First-principles data

Mg3CdTe4 (#121) | HSE06+D3 | cell volume per atom: 32.5 Å³/atom
(101) MnGaAl2 surface (#139) | DFT (r2SCAN) | surface energy: 1.19 J/m^2
(0001) WPt3 surface (#166) | DFT (r2SCAN) | surface energy: 1.27 J/m^2
Mo5O12 (#230) | r²SCAN+U | calculated bandgap: 2.50 eV
PdSnF8 (#2) | r²SCAN+rVV10 | formation energy: -2.00 eV atom⁻¹
LiSbO3 (#161) | DFT (r2SCAN) | net magnetization: 0.00 μ_B/atom
CaIrO3 (#12) | DFT (r2SCAN) | density: 7.72 g/cm^3 | E_hull (compound itself excluded from the hull): 87 meV per atom | atomization energy per atom: 5.36 eV atom⁻¹ | DOS at the Fermi level: 0.24 per eV per atom
CsTe2O6 (#166) | DFT (r2SCAN) | compression modulus: 116 GPa
Ba3SbN (#63) | DFT (r2SCAN) | cell volume per atom: 36.0 Å³/atom
(101) HfGa surface (#63) | DFT (PBEsol) | work function Φ: 4.66 eV
(0001) NaAlSnP2 surface (#160) | r²SCAN+rVV10 (remark: may be polar) | surface energy: 0.62 J/m^2
FeSi14H12 (P3) | DFT (r2SCAN) | net magnetization: 0.00 μ_B/atom
CaTaO3 (#62) | DFT (r2SCAN) | net magnetization: 0.00 μ_B/atom
MgRuB2 (#62) | DFT (r2SCAN) | cell volume per atom: 10.9 Å³/atom
MoO(AsO4) (#85) | r²SCAN+U | maximum atomic magnetic moment μ_max: 0.42 μ_B | saturation magnetization: 0.00 T | energy of the lowest non-ferromagnetic order relative to the ferromagnetic state: -1 meV per magnetic atom
(11-20) NaGe10MoTe8Se4 surface (#156) | r²SCAN+rVV10 | surface energy: 0.48 J/m^2
DyNi2P2 (#139) | DFT (r2SCAN) (remark: 4f moments left out) | net magnetization: 0.00 μ_B/atom
HgMoO4 (C2/c), carriers: holes | HSE06 with spin-orbit coupling where it matters, at 300 K | m*_DOS,h (HSE06): 2.61 m₀
BeWO4 (#181) | hybrid DFT (HSE06) | net magnetization: 0.00 μ_B/atom
Sc27GeN24 (P4/mmm) | DFT (r2SCAN) | maximum atomic magnetic moment μ_max: 0.03 μ_B | saturation magnetization: 0.01 T | spin polarization ratio at the Fermi energy (absolute value): 37 %
Na2Ca3H2(PO4)2 (P21/c) | DFT (r2SCAN) | cell volume per atom: 14.2 Å³/atom
Ca3O(CO4) (#140), (112) facet | DFT (r2SCAN) | ionization potential (IP): 5.31 eV
SrLa2Ga2O7 (#139) | DFT (r2SCAN) | density: 6.68 g/cm^3 | E_hull (compound itself excluded from the hull): 13 meV per atom | atomization energy per atom: 5.91 eV atom⁻¹
Mg2Sn3Se7S (#198) | r²SCAN+rVV10 | cell volume per atom: 25.3 Å³/atom
IrAl (P213) | DFT (r2SCAN) | cell volume per atom: 14.0 Å³/atom
CoSbS3 (#148) | hybrid DFT (HSE06) | calculated bandgap: 1.07 eV
LuAlSeS2 (#160) | DFT (r2SCAN) | density: 4.70 g/cm^3 | E_hull (compound itself excluded from the hull): 27 meV per atom | atomization energy per atom: 4.95 eV atom⁻¹
(212) Mg5InAl9Te20 surface (#1) | r²SCAN+rVV10 | surface energy: 0.52 J/m^2
Ba2ZnNiO5 (Amm2), neutral O vacancy, O-rich | r²SCAN+U | defect formation energy: 0.65 eV
BiBO3 (P213), Si on B's site | the study of a defect in HSE06 (with r²SCAN's lattice and size correction) | EC − ED of the dopant (HSE06): 1.87 eV | EA − E_VBM of the defect (HSE06): 4.27 eV | depth of the deepest CTL from the closest band edge (HSE06 hybrid functional): 1.87 eV
Ru2AlGe (#225) | RPA on RPBE's orbitals, for r²SCAN's lowest face | γ_RPA: 2.18 J/m^2
Ag2S (#19) | hybrid DFT (HSE06) | density: 7.40 g/cm^3; vs experimental value: Ag2S (acanthite, P21/c): density = 7.3 g/cm³ (specific gravity)